CaBa₂S₃ (P3̄m1), substitutional sodium impurity at the barium site, 1-in-8 replacement by PBEsol+D3(BJ) (remark: doubtful: the moment doesn't fit the electron count, so bands are partly filled on this k-mesh) -> computed largest gap near EF 2.120 eV, computed HOMO-LUMO energy gap ΔEHL 0.000 eV
LiBaOH (P4/nmm), Mg substituting for Li, 1 in 8 by AK13 -> net magnetic moment of the simulation cell (spin only) 1 μ_B, highest spin moment of any atom 0.069 μ_B